## Pb2TiNbO6 (Amm2, #38)
MACE-MPA-0 (machine-learned potential) results
remark: doubtful: it relaxed to a cell whose proportions differ from the given one's by over 8%
bulk modulus: 89 GPa

## WS3 (P6/mmm)
PET-OMAD-S (machine-learned potential) results
bulk modulus: 76 GPa

## SnSi5 (C2/m, #12)
GFN1-xTB (tight binding) results
bulk modulus: 82 GPa

## bismuth oxytelluride (I4/mmm, #139)
PBE+D3(BJ) results
bulk modulus: 77 GPa

## NbRh (P4/mmm, #123)
DFT (PBEsol) results
bulk modulus: 246 GPa

## ZrTaSi2 (Pm)
MACE-MPA-0 (machine-learned potential) results
bulk modulus: 173 GPa

## ZnCrTe2 (Pmmm, #47)
MACE-MPA-0 (machine-learned potential) results
remark: not the ground state
bulk modulus: 56 GPa

## MoRu2IrO8 (Pmmm, #47)
SevenNet-0 (machine-learned potential) results
bulk modulus: 254 GPa

## CdMg3S3Se (P3m1, #156)
DFT (PBEsol) results
bulk modulus: 56 GPa

## Cs5RbI6 (P2/m, #10)
DFT (PBE) results
bulk modulus: 10 GPa

## Mo6GaAl (Pm-3, #200)
PET-OMat-S (machine-learned potential) results
bulk modulus: 214 GPa

## Ti4CrN5 (Immm, #71)
SevenNet-0 (machine-learned potential) results
bulk modulus: 278 GPa